DFT results

1. GaN (space group P63mc), cleavage through a sheet of interstitial H in the (10-10) plane, wurtzite structure, 3.02 H per nm² or 1 per 2 primitive cells of the plane, neutral cell, cut between atomic planes 1.84 Å apart, with Ga and N outermost on both sides, with H on the relaxed surface after cleaving: r²SCAN (remark: on a k-mesh that may miss the band edges) calculated band gap of the slab (with its surface states) 0.59 eV